DFT results

With HSE06, we obtain for As1 Nb2 S10 [P2$_1$2$_1$2, orthorhombic] a HSE06 mean in-plane hole mass of 2.00 m_e.

Calculations on Nb2PS10 [P21212] with HSE06 yield a HSE06 mean in-plane hole mass of 1.86 m_e.